Computed values

We ran HSE06 on the (100) orthorhombic ScAu₃ surface (space group Pmmn) (4.8 Å film) (remark: doubtful: it includes the strain energy of another functional's geometry) and found that its γ_surf is 0.95 J/m^2.
When the (100) tetragonal HfRuNiSi₂ surface (space group I-4m2) (3.8 Å film) is calculated with TM, the work function Φ is 4.39 eV.
When orthorhombic La₃Al₃Ga (space group Imm2) is calculated with r²SCAN, the average volume per atom is 27.7 A^3/atom.
We ran GGA-PBEsol on hexagonal Ni₂Cu₃Al₃ (space group P-62m) (remark: without LO-TO splitting) and found that its top zone-centre optical mode is 378 cm^-1.
We ran LDA on the B(Ge) defect in lithium niobate-type ZnGeO₃ (1 in 8) and found that its total spin moment m_s of the cell is 0.991 μ_B and its maximum local spin moment is 0.141 μ_B.
When the Sb(Ti) defect in tetragonal SrTiO₃ (1 in 8) is calculated with r²SCAN, the unit cell dimension a is 5.531 Å, the c-axis lattice parameter is 7.879 Å, the average bond length at the dopant site (6 nearest neighbors) is 1.962 Å and the relative change in volume per atom is 1.121 %.
When the (010) surface of MnFe6Al5 (space group Cmmm) (12.0 Å film) is calculated with SevenNet-l3i5 (machine-learned potential), the γ_surf is 1.50 J/m^2.
When the neutral V(La) defect (3-fold site) in tetragonal La₈Ge₅Sb (space group I-4) (28-atom cell) is calculated with r²SCAN, the average displacement of first-nearest-neighbor atoms away from the defect site is 0.245 Å and the maximum atomic displacement in the host lattice is 0.511 Å.